Task: estimate the PBE+D3(BJ) result for InGa$_{3}$TeSe$_{3}$ (P3m1, No. 156) (under +3.6% shear between [1$\bar{1}$00] and [11$\bar{2}$0]).
Answer: E$_{strained}$ − E$_{unstrained}$ 3.019 meV/atom and τ 0.996 GPa

Q: What does rigid-ion Morse (force field) give for ZrTiO$_{4}$ (Pmma, No. 51) (ε_[010] = -1.5%, uniaxial)?
A: The E$_{strained}$ − E$_{unstrained}$ is 3.479 meV/atom and the σ (uniaxial, tension positive) is -5.767 GPa.